[HSE06-D3(BJ)//r²SCAN+rVV10 with a CCSD(T) cluster correction] (101)-oriented α-cristobalite SiO2 with 4.9 single surface silanol groups per square nanometer, etch step (*O)SiF3 + HF(g) + H2O(g) → *OH + H2O(g) + SiF4(g) (HF breaking the last Si-O back bond, with H2O as the proton's relay), 1.63 nm² cell (remark: r2SCAN+rVV10 missed its lab check on barriers; a barrierless path may exist; a higher saddle may lie on the way; the saddle covers only a later part of the step; the saddle covers only part of the step): ΔE‡ relative to the adsorbed reactants = 0.66 eV, transition-state energy minus the sum of the isolated reactant energies = -0.53 eV, backward activation energy E_a,b (adsorbed products as reference) = 0.45 eV, overall E_a (max. rise from any state to a later one, incl. desorption) = 1.26 eV
[HSE06-D3(BJ)//r²SCAN+rVV10] 2×1-reconstructed Ge(001), otherwise Cl-terminated, reaction GeCl4(g) → GeCl3* + Cl* (dissociative adsorption) at the two atoms of one dimer (bare Ge and bare Ge), 2.56 nm² cell (remark: r2SCAN+rVV10 missed its lab check on barriers): forward reaction barrier from the adsorbed state = 0.56 eV, ΔE‡ measured from the infinitely separated reactants = -0.26 eV, barrier for the reverse reaction = 1.76 eV, max(E_j − E_i) over all states i and later states j of the reaction path = 0.56 eV